First-principles data

DFT (PBE) predicts that AlB2-type tantalum diboride (shear strain of +3.38% between the [11-20] and [1-100] directions) has a density of states within about 0.2 eV of the Fermi level of 0.343 states/eV per atom, a mean Fermi velocity of 8.500 10⁵ m/s, an energy relative to the unstrained cell of 7.396 meV/atom and a shear stress of 7.440 GPa.
optB88-vdW predicts that IrO2 (P42/mnm) (-4.5% uniaxial strain along [001]) has a density of states within about 0.2 eV of the Fermi level of 0.525 states/eV per atom, an energy relative to the unstrained cell of 32.47 meV/atom and a uniaxial stress, positive in tension of -19.83 GPa.
PBE+D3(BJ) gives NbVS4 (#187) a density of states within about 0.2 eV of the Fermi level of 0.626 states/eV per atom, a spin polarisation near the Fermi level of -19.51 % and a largest spin moment on one atom of 0.812 μB.
DFT-LDA gives CuTiS2 (#164) a density of states within about 0.2 eV of the Fermi level of 0.639 states/eV per atom and a mean Fermi velocity of 3.261 10⁵ m/s.
DFT-LDA predicts that HfNiSi2 (#31) (+2.25% isotropic strain within the (001) plane) has a density of states within about 0.2 eV of the Fermi level of 0.299 states/eV per atom.
DFT (PBEsol) gives InBi (F-43m) (remark: doubtful) a density of states within about 0.2 eV of the Fermi level of 0.101 states/eV per atom and an energy relative to the P4/nmm structure of 68.98 meV/atom.
DFT (PBE) predicts that Ta2Nb3C5 (R-3m) (-0.5% biaxial strain in the (0001) plane) has a density of states within about 0.2 eV of the Fermi level of 0.366 states/eV per atom, an energy relative to the unstrained cell of 1.151 meV/atom and a mean in-plane stress, positive in tension of -2.989 GPa.
DFT (r2SCAN) gives Zr4CN3 (#221) (at 7.5 gigapascals) a density of states within about 0.2 eV of the Fermi level of 0.276 states/eV per atom, a shear modulus (Hill average) of 185.1 GPa, a Young's modulus (Hill average) of 457.1 GPa, an elastic constant C11 of 612.9 GPa, an elastic constant C12 of 124.7 GPa and an elastic constant C44 of 153.6 GPa.
DFT (r2SCAN) predicts that copper thiogallate (CuGaS2) (#166) (-1.5% isotropic strain within the (0001) plane) has a density of states within about 0.2 eV of the Fermi level of 0.289 states/eV per atom, a mean Fermi velocity of 3.847 10⁵ m/s, an energy relative to the unstrained cell of 4.791 meV/atom and a mean in-plane stress, positive in tension of -3.103 GPa.
DFT (r2SCAN) gives Ge3Sn2C3 (#156) a density of states within about 0.2 eV of the Fermi level of 0.168 states/eV per atom.
DFT (PBEsol) gives PdIrSi (#189) a density of states within about 0.2 eV of the Fermi level of 0.646 states/eV per atom.
DFT-LDA gives MoPt2Se6 (P-3m1) (remark: doubtful) a density of states within about 0.2 eV of the Fermi level of 0.267 states/eV per atom.
DFT-LDA gives delta′-NbN (P63/mmc) (+2.4% biaxial strain in the (0001) plane, other dimensions held) a density of states within about 0.2 eV of the Fermi level of 0.241 states/eV per atom and a mean Fermi velocity of 4.598 10⁵ m/s.
DFT (PBE) predicts that NiCo2Si6 (#71) has a density of states within about 0.2 eV of the Fermi level of 0.245 states/eV per atom.
DFT-LDA predicts that niccolite (nickel monoarsenide) (at 7.5 gigapascals) has a density of states within about 0.2 eV of the Fermi level of 0.513 states/eV per atom and a mean Fermi velocity of 6.024 10⁵ m/s.
PW91 gives MoMn (#65) (under uniaxial strain of +0.5% in the [100] direction) a density of states within about 0.2 eV of the Fermi level of 0.979 states/eV per atom, a mean Fermi velocity of 4.355 10⁵ m/s, a spin polarisation near the Fermi level of 37.87 % and a largest spin moment on one atom of 1.552 μB.
DFT (PBE) gives FePdB2 (#119) a density of states within about 0.2 eV of the Fermi level of 0.618 states/eV per atom, a spin polarisation near the Fermi level of -63.81 % and a largest spin moment on one atom of 0.900 μB.
revPBE predicts that TiCoNiSi3 (#160) (+1% isotropic strain within the (0001) plane) has a density of states within about 0.2 eV of the Fermi level of 0.459 states/eV per atom.
WC gives simple cubic arsenic a density of states within about 0.2 eV of the Fermi level of 0.403 states/eV per atom and a mean Fermi velocity of 16.61 10⁵ m/s.
DFT (PBE) predicts that ZrV2 (Fd-3m) (on the lattice of ZrFe2) has a density of states within about 0.2 eV of the Fermi level of 1.459 states/eV per atom.
SCAN predicts that TiCoCu2 (#47) (remark: doubtful) has a density of states within about 0.2 eV of the Fermi level of 0.611 states/eV per atom, a mean Fermi velocity of 3.335 10⁵ m/s, a spin polarisation near the Fermi level of -32.79 % and a largest spin moment on one atom of 1.540 μB.
DFT (r2SCAN) gives ScC2 (#191) a density of states within about 0.2 eV of the Fermi level of 0.316 states/eV per atom and a mean Fermi velocity of 6.907 10⁵ m/s.
DFT (PBE) predicts that CuZn (#221) (using the AuZn cell parameters) has a density of states within about 0.2 eV of the Fermi level of 0.288 states/eV per atom and a mean Fermi velocity of 13.07 10⁵ m/s.
DFT (PBE) predicts that Cd3WS6 (#225) has a density of states within about 0.2 eV of the Fermi level of 0.817 states/eV per atom.